{"compound": "Cs4KCuBi2", "space_group": "R-3m", "method": "BEEF-vdW", "Cs5CuBi2–K5CuBi2 mixing energy (R-3m endmembers as reference) [meV per atom]": 26.84}